Task: estimate the RPBE result for the (100) surface plane of SrCdSbF in P4/nmm (film 6.6 angstroms in thickness).
Answer: CBM depth below vacuum 2.5 eV

Task: estimate the DFT-LDA result for a nanosheet of 2H-SnS2 (2 layers thick).
Answer: CBM depth below vacuum 5.5 eV
When SnS2 (P-3m1) is measured, the electron affinity is 4.16 eV (single crystal, 300 K, slight surface contamination, possible band bending, XPS and IPES).

Task: estimate the DFT-LDA result for a nanosheet of ordered ZrSe1.5S0.5 in Cm (2 layers thick).
Answer: CBM depth below vacuum 5.5 eV

Task: estimate the r2SCAN meta-GGA result for the (11-20) surface plane of YAlO3 in R-3c (film 5.3 angstroms in thickness).
Answer: CBM depth below vacuum 2.0 eV

Task: estimate the DFT (PBE) result for the (11-20) surface plane of ordered MgS0.5Se0.5 in P3m1 (film 6.2 angstroms in thickness).
Answer: CBM depth below vacuum 3.2 eV

Q: What does r2SCAN+D3(BJ) give for a nanosheet of Sn2ZnO3 in P21/m (layer number N = 1) (remark: doubtful: it relaxed to a cell whose proportions differ from the given one's by over 8%)?
A: The CBM depth below vacuum is 2.8 eV.

Task: estimate the DFT-LDA result for the (110) surface of chalcopyrite AgAlSe2 in I-42d (6.3 Å film).
Answer: CBM depth below vacuum 4.7 eV

Task: estimate the PBE+rVV10L result for the (110) surface plane of cubic CsI (film 6.6 angstroms in thickness).
Answer: CBM depth below vacuum 1.7 eV
Measurements on CsI (Pm-3m) find an electron affinity of 0.1 eV.